DFT results

In experiments on ZnS (cubic, F-43m), the formation enthalpy is -205.2 kJ/mol (298 K). Calculations on 15R-zinc sulfide with r2SCANh yield a formation enthalpy of -1.02 eV/atom.

Calculations on NiAs2O6 (space group P-31m) with r2SCAN+U+rVV10 yield a formation enthalpy of -1.42 eV/atom.

With r²SCAN, we obtain for Al$_{2}$KP$_{3}$Zn (space group Ama2) a formation enthalpy of -0.61 eV/atom.

With r²SCAN, we obtain for Os$_{2}$SnZr (space group Fm$\bar{3}$m) a formation enthalpy of -0.28 eV/atom.